Within strained cells' stresses (r2SCAN+rVV10), Ga2 Ge1 Mg1 Sb4 (No. 121) (temperature: 600, bands: hse06, carriers: electrons, doping: 19) is found to have a longitudinal (P-wave) modulus fed into AMSET of 86 GPa.
Within strained cells' stresses (r2SCAN), Cs4HgGa12Sb6P4 (I-42m) is found to have a longitudinal (P-wave) modulus fed into AMSET of 100 GPa.